crystal  case  functional  remark  ¹¹B quadrupolar coupling constant CQ [MHz]  Voronoi spin population of the atom [electrons]
periclase (magnesia)  boron dopant on a magnesium site neighboring an interstitial hydrogen atom, charge +1, spin 1/2, about Cs symmetry, nucleus: B with 3 O at 1.47 to 1.51 Å, 1 H at 1.56 Å and 3 Mg at 2.49 to 2.52 Å, part of the defect and with the most spin  r2SCAN on HSE06 geometries  this charge is never the stable one  -0.72  0.334
cubic boron nitride  nickel dopant on a boron site, charge 0, spin 3/2, about Td symmetry, nucleus: B with 4 N at 1.56 to 1.57 Å, 4.44 Å from the atom with the most spin, mean of 12 alike  r2SCAN on HSE06 geometries  -  -0.08  -0.001